Simulation summary

orthorhombic HfGeF₈ (Pbcm, No. 57) by r2SCAN+rVV10 => ΔE_f -3.31 eV/atom
(110)-oriented monoclinic YVO₄ surface (P2₁/c, No. 14) by r2SCAN => surface energy per unit area 0.52 J/m²
tetragonal Ca₃ScPS₃ (P4/mmm, No. 123), light: sun, lifetime: 1, gap: HSE06, bands: semilocal by AMSET (on r2SCAN's bands) => electron mobility μ_n in the solar cell 198.0 cm²/(V s), μ_h in the photovoltaic cell 134.4 cm²/(V s)
LuCuMn2O4 (P-3m1) by r2SCAN+U => ΔE_f -2.32 eV/atom
monoclinic NaAgCuAuS₂ (P2/c, No. 13) by HSE06 => calculated minimum direct band gap 1.59 eV, ρ 6.21 g cm⁻³
ZnAlPO (P1) by r2SCAN+rVV10 => calculated minimum direct band gap 0.52 eV
CdFe2S4 (P-3m1) by r2SCAN => ρ 3.89 g cm⁻³, ΔE vs. competing phases 103 meV/atom, crystal binding energy relative to isolated atoms 3.69 eV/atom
monoclinic Fe₂Co₂B (C2/m, No. 12) by r2SCAN => mean atomic volume 10.0 Å³ per atom